First-principles data

Compound  Space group  System  Method  Remark  Result  measured
tetragonal Mo-W compound MoW  No. 129  2/2 superlattice  PBEsol  -  Debye characteristic temperature from elastic data 407.7 K  -
ZnIn2GeAs2P2  Fmm2  1 + 1 superlattice  r2SCAN  -  cell volume per atom 24.1 Å³ per atom  -
ScNbO4  P21212  -  mTASK  -  harmonic mean of the directional hole effective masses 1.781 m_0  -
zircon-type gadolinium vanadate  -  -  HISS  -  net spin moment 1.17 μ_B/atom  -
tetragonal BaSrCd₂Bi₂H₂  No. 99  1/1 superlattice  HSE06  -  strong-absorption onset (α = 10 μm⁻¹) 2.005 eV; 589 nm reflectivity 41.87 %; n at 589 nm 4.578; n at 193 nm 0.927; imaginary part of the refractive index at 193 nm 1.798  -
rhombohedral Cd₂ScN (cadmium scandium nitride)  No. 166  -  PET-MAD-S 1.6 (machine-learned potential)  -  bulk modulus B0 83 GPa  -
PbSnSe2  -  sheet, two layers, parallel, Pb over Sn  HISS  doubtful  work function 5.70 eV  -
U2CuAuSn2  P-6m2  1 + 1 superlattice  PBEsol  -  near-Fermi-level density of states (DOS, window half-width ≈ 0.4 eV) 1.465 states/eV per atom; spin polarization near the Fermi level 37.90 %; maximum local spin moment 2.355 Bohr magnetons  -
CoSe (cobalt(II) selenide)  -  two-dimensional (2D) nanosheet  EV93  -  work function 3.93 eV  -
tetragonal PrFeGe₃ (praseodymium iron germanide)  No. 107  -  PET-OMat-S (machine-learned potential)  -  cell volume per atom 18.9 Å³ per atom  -
tetragonal CaMg₂InO (calcium magnesium indium oxide)  No. 123  -  OFR2  -  near-Fermi-level density of states (DOS, window half-width ≈ 0.4 eV) 0.305 states/eV per atom  -
trigonal Nb₂C (diniobium carbide)  No. 164  -  r2SCAN  -  heat of formation -0.62 eV/atom  Nb2C (phase not stated): formation enthalpy -194.97 kJ/mol (298 K)